Computed values

Within DFT (r2SCAN), BeMn4B3 (space group Imm2) is found to have a B_0 of 180 GPa. Within Boltzmann equation in r2SCAN+rVV10, Be7ZnCd2Te10 (space group P-4m2) (temperature: 300) is found to have an average lattice thermal conductivity at room temperature from the Boltzmann transport equation with r2SCAN of 8.05 W/m-K, a κ_lat along the lowest-conductivity axis (T = 300 K, r2SCAN+rVV10) of 2.87 W/m-K, a ratio of the largest to the smallest principal lattice thermal conductivity at room temperature in r2SCAN with van der Waals interactions of 3.7, a r2SCAN+vdW average phonon linewidth-to-frequency ratio at room temperature of 0.9 % and an off-diagonal share of the lattice thermal conductivity at room temperature from r2SCAN Boltzmann transport of 2.08 %. Within hybrid DFT (HSE06), La2PbS4 (space group I-42d) is found to have an electron density-of-states effective mass (HSE06) of 1.04 m0, a N_v*K* (electrons, HSE06) of 2.3, a m_e* (HSE06, lightest direction) of 0.31 m0, a HSE06 electron effective mass along the heaviest direction of 1.10 m0, a HSE06 minimum direct CB1–CB2 splitting near the CBM of 0.54 eV and an assured HSE06 conduction-band complexity factor of 2.3. Within an optimally tuned hybrid, Al3ScN4 (space group Pmn21) is found to have a calculated bandgap energy of 5.60 eV.